formula & system & functional & remark & C_Q(¹¹⁵In) [MHz] \\
\hline
amorphous InGaZnO$_{4}$ quenched at 270 K/ps & In atom (bonded to 5 O; 3.58 Å from the defect) at an O vacancy holding two H (charge 0; as two H on metals; the missing O was bonded to 2 Ga and 1 Zn; nearest metals Zn at 1.8 Å, Ga at 2.0 Å, Ga at 2.2 Å, In at 3.6 Å and Zn at 3.7 Å) & HSE06 on r2SCAN geometries & such values missed their lab check, which had only other elements; a learned potential made the glass; includes a lasting rearrangement of the glass & 225 \\